Simulation summary

r²SCAN gives carbon on the oxygen site complexed with fluorine at an interstitial site in alpha-quartz silica [P3₂21] (charge +1, C1 symmetry, atom: the defect's F, with 1 C as neighbours) a highest single-atom vibrational wavenumber with all other atoms frozen of 873 cm^-1, a middle principal Einstein frequency of the atom with the rest of the lattice held fixed of 291 cm^-1 and a lowest principal Einstein frequency of the atom with the rest of the lattice held fixed of 184 cm^-1. r²SCAN gives vanadium on the silicon site complexed with hydrogen at an interstitial site in 4H-silicon carbide (4H polytype, charge 0, Cs symmetry, atom: the defect's H, with 1 C and 1 V as neighbours) a highest single-atom vibrational wavenumber with all other atoms frozen of 2744 cm^-1, a middle principal Einstein frequency of the atom with the rest of the lattice held fixed of 1262 cm^-1 and a lowest principal Einstein frequency of the atom with the rest of the lattice held fixed of 569 cm^-1. PBEsol at r²SCAN's lattice predicts that substitutional zinc complexed with lithium at an interstitial site in diamond cubic silicon (charge -1, C3v symmetry, atom: the defect's Li, with 1 Zn and 9 Si as neighbours) has an Einstein wavenumber ν̃_E in the stiffest direction with the remaining atoms held fixed (supercell of 64 sites, one k-point) of 430 cm^-1. r²SCAN gives zirconium on the hafnium site complexed with nitrogen at an interstitial site in monoclinic hafnia (charge -1, at a 3-fold site of O, C1 symmetry, atom: the defect's N, with 1 O, 2 Hf and 1 Zr as neighbours) a highest single-atom vibrational wavenumber with all other atoms frozen of 674 cm^-1, a middle principal Einstein frequency of the atom with the rest of the lattice held fixed of 623 cm^-1 and a lowest principal Einstein frequency of the atom with the rest of the lattice held fixed of 468 cm^-1. RPBE at r²SCAN's lattice gives aluminum on the silicon site complexed with aluminum on the silicon site in sinoite (disilicon dinitride oxide) (charge -1, C1 symmetry, atom: the defect's Al, with 1 O and 3 N as neighbours) a highest single-atom vibrational wavenumber with all other atoms frozen of 563 cm^-1. r²SCAN gives fluorine on the oxygen site in monoclinic zirconium dioxide [P2₁/c] (charge +1, at a 3-fold site of O, C1 symmetry, atom: the defect's F, with 3 Zr and 2 O as neighbours) a highest single-atom vibrational wavenumber with all other atoms frozen of 456 cm^-1, a middle principal Einstein frequency of the atom with the rest of the lattice held fixed of 342 cm^-1 and a lowest principal Einstein frequency of the atom with the rest of the lattice held fixed of 196 cm^-1.